Computed values

r²SCAN molecular dynamics gives the recoil ejection of Cl from the surface of (110) face of silicon with every top atom singly terminated by hydrogen and a subsequent HCl loading of 0.8 nm⁻² (1.25 nm² slab at 0 K, Cl launched at 5.128 eV along the outward normal from 0.85 Å below the top atom, 1 bond to substrate Si, single run) a magnetic moment from the spin density inside the Cl's atomic spheres at a simulation time of 10.04 fs of 0.00 Bohr magnetons, a magnetic moment from the spin density inside the Cl's atomic spheres at a simulation time of 21.86 fs of 0.00 Bohr magnetons, a magnetic moment from the spin density inside the Cl's atomic spheres at a simulation time of 35.03 fs of 0.00 Bohr magnetons, a magnetic moment from the spin density inside the Cl's atomic spheres at a simulation time of 50.43 fs of 0.00 Bohr magnetons, a magnetic moment from the spin density inside the Cl's atomic spheres at a simulation time of 72.43 fs of 0.39 Bohr magnetons and a magnetic moment from the spin density inside the Cl's atomic spheres at a simulation time of 96.63 fs of 0.45 Bohr magnetons.
r²SCAN molecular dynamics predicts that the recoil ejection of Cl from the surface of Si₀.₅Ge₀.₅(100)-(2×1) with one H on each dimer atom, then H replaced by Cl at 0.8 per nm² (4.978 eV Cl recoil perpendicular to and away from the surface, outermost site, 1 Cl–Si surface bond, cell area 1.22 nm², 0 K, one run) has a magnetic moment from the spin density inside the Cl's atomic spheres at a simulation time of 10.2 fs of 0.00 Bohr magnetons, a magnetic moment from the spin density inside the Cl's atomic spheres at a simulation time of 22.52 fs of 0.00 Bohr magnetons, a magnetic moment from the spin density inside the Cl's atomic spheres at a simulation time of 35.72 fs of 0.00 Bohr magnetons, a magnetic moment from the spin density inside the Cl's atomic spheres at a simulation time of 53.32 fs of 0.30 Bohr magnetons and a magnetic moment from the spin density inside the Cl's atomic spheres at a simulation time of 77.52 fs of 0.43 Bohr magnetons.